{"compound": "Ga4PAs3", "space_group": "Amm2", "system": "+2.4% uniaxial strain along [100]", "method": "SevenNet-l3i5 (machine-learned potential)", "strain energy Es [meV per atom]": 3.483, "uniaxial stress (tension positive) [GPa]": 2.041}